DFT results

Formula	Space group	Theory	Result
Ag$_3$CrO$_4$F	P-43m	r2SCAN meta-GGA	highest O NQR frequency 0.432 MHz; F-site V$_{zz}$ 0.00 ×10²¹ V/m²
NaEuIrH6	F-43m	r2SCAN meta-GGA	highest H NQR frequency 0.062 MHz
YPdGe$_2$	R-3m	r2SCAN meta-GGA	highest Ge NQR frequency 3.00 MHz
LiCaIrH$_6$	F-43m	r2SCAN meta-GGA	highest H NQR frequency 0.065 MHz
Cs$_2$LiCeI$_6$	Fm-3m	r2SCAN+U	highest I NQR frequency 61.9 MHz
KBaCoH$_6$	F-43m	r2SCAN meta-GGA	highest H NQR frequency 0.053 MHz
Sr$_2$CaMoO$_6$	Fm-3m	r2SCAN meta-GGA	highest O NQR frequency 0.269 MHz
TiFeCo$_2$Ir$_2$Ga$_2$	P-4m2	r2SCAN meta-GGA	highest Co NQR frequency 0.778 MHz
Cs$_2$NaAcI$_6$	Fm-3m	r2SCAN+rVV10	highest I NQR frequency 31.0 MHz
Sr2GaTaO6	Fm-3m	r2SCAN meta-GGA	highest O NQR frequency 0.629 MHz
(NH4)2NaFeF6	Fm-3m	r2SCAN+U	highest H NQR frequency 0.169 MHz; F-site V$_{zz}$ 5.95 ×10²¹ V/m²; F quadrupolar asymmetry parameter η$_Q$ 0.00
CdRh$_2$S$_4$	Fd-3m	r2SCAN meta-GGA	highest S NQR frequency 0.227 MHz
BaFe4Sb12	Im-3	r2SCAN meta-GGA	highest Sb NQR frequency 66.6 MHz
Ra2CePtO6	Fm-3m	r2SCAN meta-GGA	highest O NQR frequency 1.95 MHz
Fr$_2$LiAcBr$_6$	Fm-3m	r2SCAN+rVV10	highest Br NQR frequency 19.4 MHz
cubic Rb2CaMnCl6	Fm-3m, no. 225	r2SCAN+U+rVV10	highest Cl NQR frequency 5.87 MHz